crystal  system  functional  remark  F-Mg ICOHP (avg.), added F attached to 3 Mg [eV]  ICOBI_avg (F–Mg) for added F with 3 F–Mg bonds
hydroxylated MgO(111) with 3.3 of its 13.1 bridging OH groups per nm² replaced by F  in-plane supercell area: 0.92 nm2  r²SCAN+rVV10  from a provisional projection  -1.27  0.10